Calculated properties

| compound | symmetry | system | functional | remark | result | measured |
|---|---|---|---|---|---|---|
| Li2SiO3 | Cmc2_1 | - | DFT-r2SCAN | - | density 2.55 g/cm³; energy above competing phases -42 meV/atom; cohesive energy 5.46 eV/atom | density 2.48 g/cm³ |
| ordered Mg0.5Zn0.5S | P-4m2 | - | r²SCANh | - | computed least direct gap 3.87 eV; density 3.03 g/cm³; energy above competing phases 30 meV/atom | - |
| α-LiAlH4 | - | - | DFT-HSE06 | - | computed least direct gap 6.05 eV | - |
| CaCu9Cd2 | P4/mbm | - | DFT-r2SCAN | - | mean ε2 of the transitions between bands from 800 to 2500 nm 46.8; mean absorption of a small sphere in water from 700 to 1350 nm 2.1 μm² per μm³; mean absorption of a small sphere in water from 400 to 700 nm 21.8 μm² per μm³ | - |
| Sc8ZrN6 | R-3 | - | DFT-r2SCAN | - | magnetic moment 0.00 μB/atom | - |
| Ti7Sn3H2 | Cmmm | - | DFT-PBEsol | - | volume 14.8 Å³/atom | - |
| InTe | P6_3/mmc | temperature: 600, bands: hse06, carriers: holes, doping: 19 | AMSET without the carriers' screening of phonons (r²SCAN's bands fitted to HSE06's, without spin-orbit coupling) | - | share of polar phonons in the pure crystal's scattering of holes at 600 K 87 %; rate at which polar phonons scatter holes in the pure crystal at 600 K 73.7 per ps; Seebeck coefficient with 10¹⁹ holes per cm³ at 600 K by AMSET 289 μV/K | - |
| Sc2Ti2O7 | Fd-3m | (100) surface | DFT-r2SCAN | perhaps lowered by a distortion | surface energy 1.25 J/m2 | - |
| TlBS2 | R-3m | - | DFT-r2SCAN | - | bulk modulus 22 GPa | - |
| NaBeSb | P6_3/mmc | - | DFT-r2SCAN | - | formation energy -0.30 eV/atom | - |
| FeSi-type RuGe | - | - | G0W0@r²SCAN, with spin-orbit coupling where it matters, averaged at 300 K, over all directions | - | mean hole mass by G0W0 2.348 mₑ | - |
| AuScS2 | R-3m | - | Boltzmann equation in r²SCAN | - | share of the lattice thermal conductivity that is tunnelling between modes at 300 K by the Boltzmann equation in r2SCAN 1.34 %; ratio of the best direction's lattice thermal conductivity to the worst's at 300 K by the Boltzmann equation in r2SCAN 1.39; lattice thermal conductivity in its worst direction at 300 K by the Boltzmann equation in r2SCAN 6.87 W/(m K); mean width of the phonons, as a share of their frequency, at 300 K by the Boltzmann equation in r2SCAN 1.79 %; mean lattice thermal conductivity at 300 K by the Boltzmann equation in r2SCAN 7.77 W/(m K) | - |
| Ag2GaBS4 | I-4 | - | r²SCAN+rVV10 | - | lattice thermal conductivity in its best direction at 300 K by the Boltzmann equation in r2SCAN 1.01 W/(m K) | - |
| Pb2Sn2As3 | R-3m | - | G0W0@r²SCAN | - | lifetime of electrons at 2 eV by G0W0 13.1 fs; inelastic mean free path of electrons at 2 eV by G0W0 14.3 nm; inelastic mean free path of electrons at 5 eV by G0W0 2.1 nm; lifetime of holes at 2 eV by G0W0 6.7 fs; inelastic mean free path of holes at 2 eV by G0W0 4.98 nm | - |
| Pb5Se6 | C2/m | - | r²SCAN+rVV10 | - | density 7.77 g/cm³; energy above competing phases 107 meV/atom; cohesive energy 3.39 eV/atom; states at Fermi level 0.54 per eV per atom | - |
| InP3O9 | P-1 | temperature: 300 | DFT-HSE06 | - | lattice thermal conductivity along c at 300 K by the Boltzmann equation in HSE06 2.80 W/(m K) | - |